When an In atom (with a share of the trapped electrons; neighbours O at 2.21, 2.23, 2.29, 2.33 and 2.60 Å; nearest metal Ga at 2.60 Å; 1.83 Å from the defect) at an O vacancy holding one H (charge -1; as H on metal; the missing O was bonded to 2 In and 1 Ga; nearest metals Ga at 1.5 Å, In at 1.8 Å, In at 2.3 Å, Zn at 3.1 Å and Zn at 3.2 Å) in a-InGaZnO4 obtained at a quenching rate of 3 K ps⁻¹ is calculated with r²SCAN (remark: not checked against measurements; a learned potential made the glass; it may ionize in a larger cell; metals trap two of the electrons, and in HSE06 such forms are almost never as stable as charge +1; without the cell's charged background, about 0.2 eV higher per unit of positive charge; with the core hole its sign may differ), the initial-state In 1s core-level binding energy shift relative to the In average in the defect-free film is 0.25 eV and the initial-state In 1s core-level binding energy shift relative to the same atom in the defect-free structure is -0.04 eV.
We ran r²SCAN ΔSCF on r²SCAN+rVV10 geometries on an N atom (in C6H16HfN2; bonded to 2 C and Hf, and to Hf of the surface) of the adsorbed product of the step O-H* + O-Hf(NEtMe)3* → (O)2Hf(NEtMe)2* + HNEtMe (earlier: Hf(NEtMe)4 binds at O-H and loses NEtMe as HNEtMe) on hydroxylated monoclinic HfO2 (-111) facet with 2.3 terminal OH and 2.3 μ-OH groups per nm² (coverage 0.76 × 10¹⁴ cm⁻²) (remark: not checked against measurements; the product may have lower forms) and found that its nitrogen 1s core-level shift (CLS) from the N site with 2 C and one Hf as nearest neighbours in an isolated Hf(NEtMe)4 molecule is -0.24 eV, its ΔBE_initial-state(N 1s) vs. N bonded to 2 C and Hf in Hf(NEtMe)4(g) is 0.74 eV and its final-state component of ΔBE(N 1s) vs. N bound to 2 C and Hf in Hf(NEtMe)4(g) is -0.98 eV.
We ran PBEsol at r²SCAN's lattice on the complex formed by a C atom occupying a Si lattice site and a Ge atom occupying a Si lattice site in α-quartz SiO2 (charge +1, C1 symmetry, local vibrational mode: the 2nd highest of 2) (remark: its lab check passed, but had no case like this) and found that its ν_harm is 1459 cm-1.
We ran harmonic transition-state theory on optB88-vdW//rev-vdW-DF2 on formation of cyclo[C(CHC)CCCHCHCH]* and H* from cyclo[C(CHC)CHCCHCHCH]* on the Ru(10-11) facet (remark: the same calculation in rev-vdW-DF2 missed its lab check on barriers) and found that its log₁₀ of the forward rate constant kf (s⁻¹) at 200 °C is 7.3, its log₁₀ of the forward rate constant kf (s⁻¹) at 300 °C is 8.4, its log₁₀ of the forward rate constant kf (s⁻¹) at 400 °C is 9.1 and its log10 of the reverse rate constant in s⁻¹ at 300 °C, per site at unit coverages is 6.0.